Simulation summary

* rhombohedral Hg2SeS (R3m, No. 160): r2SCAN+rVV10 shear modulus 12 GPa, Young's modulus 35 GPa
* Zn15Hf16TiO48 (P1): DFT-r2SCAN shear modulus 75 GPa, Young's modulus 201 GPa